crystal	symmetry	system	functional	remark	conduction band minimum below the vacuum level [eV]
(100)-oriented GaAl2BN4 surface	I-4	8.5 Å thick layer	r2SCAN+D3(BJ)-ATM	doubtful: a missing or small moment may come from starting with too little spin, or none	5.9
Ba2CaUO6	P21/c	(010) surface, 6.1 Å film	PBEsol	-	3.2
Bi3GaO6	P21/c	(001) surface, 4.1 Å film	PBEsol	doubtful: the cell's symmetry or starting geometry may have kept it from a lower structure	3.2
(001)-oriented CoAsTe surface	P2_13	11.8 Å thick layer	LDA	-	4.7
(110)-oriented Cu2HfSe3 surface	C2/m	11.2 Å thick layer	r²SCAN	-	4.4
LiMgInO3	Imm2	(010) surface, 8.6 Å film	PBEsol	-	3.2
(010)-oriented MgZn2Te3 surface	Cc	13.2 Å thick layer	optPBE-vdW	-	3.7
(100)-oriented Y3PSb2 surface	I4/mmm	4.2 Å thick layer	HLE17	-	4.2
(100)-oriented Rb2NaMnF6 surface	I4/mmm	11.7 Å thick layer	HISS	-	3.3
TlCdSbBr6	P312	(11-20) surface, 14.3 Å film	HSE06	-	3.3
(11-20)-oriented delafossite ScCuO2 surface	R-3m	8.0 Å thick layer	HISS	-	1.3
(100)-oriented Zn2Ge3O8 surface	C2/m	9.6 Å thick layer	PBEsol	-	4.0
Gd2O3	-	(11-20)-oriented film, ~7 Å thick, outermost Gd replaced by Ga	PBEsol	-	4.9
LiZnCl3	Cmc2_1	2D sheet, 2L	vdW-DF3-opt2	-	3.5
In5GaP6	C2	(100) surface, 6.2 Å film	HSE06	-	4.2
(100)-oriented rutile PbO2 surface	-	12.5 Å thick layer	PBEsol	-	7.4
(010)-oriented K2HgSeTe surface	P2_1/m	9.1 Å thick layer	PBEsol	-	2.9
ZrSe2I2	C2/m	2D sheet, 1L	HSE06+D3	-	4.2
(010)-oriented InAl3Sb4 surface	Cm	11.1 Å thick layer	r²SCAN	-	4.1
(11-20)-oriented MgS2 surface	R-3m	5.9 Å thick layer	r2SCAN+D4	-	3.6
HfTe5	Cm	sheet, 1 layer	r2SCAN+D3(BJ)	-	4.3
(10-10)-oriented InGa3Al2N6 surface	P31m	9.6 Å thick layer	PBEsol	-	4.2
(100)-oriented ScCuSSe surface	C2/m	6.2 Å thick layer	HSE06	-	3.5
(100)-oriented SrAu2SnS4 surface	I222	6.5 Å thick layer	vdW-DF2	-	4.1
BaPbF6	R-3	(11-20) surface, 11.1 Å film	sX-LDA	-	6.1
Zr2TiS3Se3	-	Sn_Zr defect (next to 3 S and 3 Se) in a sheet, 1 of 6 replaced	PBEsol	doubtful	5.9
Hf2Sn3S9Se	Cm	2D sheet, 2L	rev-vdW-DF2	-	5.6
(010)-oriented In2Al2AsSb3 surface	P1	6.6 Å thick layer	HSE06	-	4.5
(11-20)-oriented BeZn2Te3 surface	P3m1	8.4 Å thick layer	r²SCAN	-	3.1
(100)-oriented LaRh2B2N surface	I4/mmm	3.9 Å thick layer	MS0	-	3.8
(010)-oriented SnSi6C surface	Cm	7.3 Å thick layer	HSEsol	-	4.5
(100)-oriented SrGaN surface	P4/nmm	5.7 Å thick layer	WC	-	3.3